Simulation summary

Al2YLaO6 (P-3m1, No. 164) | PBEsol | hole effective mass m_h* harmonically averaged over directions 1.681 m_e
TiZrMg2O6 (P4mm, No. 99) | SCAN (remark: doubtful) | hole effective mass m_h* harmonically averaged over directions 1.971 m_e
Hg2ZnTe3 (C2) | revPBE (remark: doubtful) | hole effective mass m_h* harmonically averaged over directions 0.429 m_e
Al2GaIn3P6 (P3m1, No. 156), [11-20]–[0001] shear strain: +3.38% | LDA | hole effective mass m_h* harmonically averaged over directions 0.282 m_e | E_strain 2.835 meV per atom | τ_shear 1.201 GPa
Ti2SnCaO6 (P4/mmm, No. 123) | PBE | hole effective mass m_h* harmonically averaged over directions 0.815 m_e
AlScLa2O6 (P4/mmm, No. 123) | PBE | hole effective mass m_h* harmonically averaged over directions 0.759 m_e
ordered Ge0.5Si2.5N4 (Pm, No. 6) | vdW-DF-C09 | hole effective mass m_h* harmonically averaged over directions 1.030 m_e
Al3Ga4InN8 (Cm, No. 8), ε_[001] = +1%, uniaxial | r²SCAN | hole effective mass m_h* harmonically averaged over directions 0.705 m_e
scandium orthotantalate (P-1, No. 2) | LAK (remark: doubtful) | hole effective mass m_h* harmonically averaged over directions 4.066 m_e
Al2Ga2PAs3 (P-4m2, No. 115), ε_biax = -0.5% in the (001) plane | optB88-vdW | hole effective mass m_h* harmonically averaged over directions 0.193 m_e
ScNaRbCsF6 (P42/mmc, No. 131) | PBEsol (remark: doubtful) | hole effective mass m_h* harmonically averaged over directions 3.617 m_e
Be2Li2GeS (P4mm, No. 99) | LDA | hole effective mass m_h* harmonically averaged over directions 0.529 m_e
alpha-gallium sesquioxide, ε_[0001] = +1%, uniaxial | r²SCAN | hole effective mass m_h* harmonically averaged over directions 1.330 m_e | E_strain 0.905 meV per atom | uniaxial stress (tension positive) 3.151 GPa
rutile TiO2 (P42/mnm), -0.8% uniaxial strain along [001] | PBE+U | hole effective mass m_h* harmonically averaged over directions 2.155 m_e | E_strain 0.795 meV per atom | uniaxial stress (tension positive) -2.900 GPa [experiment: unstrained TiO2 (anatase, I41/amd): hole mass = 0.8 m_e (298 K)]
rhombohedral perovskite cesium triiodogermanate, ε_biax = +0.5% in the (11-20) plane | PBEsol | hole effective mass m_h* harmonically averaged over directions 0.152 m_e | E_strain 0.167 meV per atom | direction-averaged in-plane stress σ_ip (positive for tension) 0.127 GPa
SnGe3S2Se2 (Pm) | rVV10 | hole effective mass m_h* harmonically averaged over directions 0.562 m_e